Compound  Case  Theory  Remark  Internal C-O bond length of the adsorbate [angstrom]
Ir(Me-amd)(CO)2 adsorbed on Ir(111) precovered with 7.4 Si per nm²  1.61 nm² cell, Me-amd: N,N'-dimethylacetamidinate  rev-vdW-DF2  the surface itself rearranges  1.15